Simulation summary

Formula; Symmetry; System; Functional; Result
Cd2SSnTe2; C2/m; -; GGA-PBEsol; D(E) averaged from about 0.4 eV below to about 0.4 eV above EF 0.182 states/eV per atom
Ti6NbAl5; Cmmm; -; r²SCAN+SOC; D(E) averaged from about 0.4 eV below to about 0.4 eV above EF 0.778 states/eV per atom
MnFe11Pt4Pd2Ni2; I4mm; -; GGA-PBEsol; "D(E) averaged from about 0.4 eV below to about 0.4 eV above EF 0.990 states/eV per atom; spin polarization near EF -24.52 %; maximum spin magnetic moment on a single atom 2.944 μ_B"
PtSiTa; Pnma; (001) in-plane biaxial strain of +0.75%; HSE12; "D(E) averaged from about 0.4 eV below to about 0.4 eV above EF 0.350 states/eV per atom; strain energy 1.716 meV atom⁻¹; mean biaxial stress (tension positive) 2.638 GPa"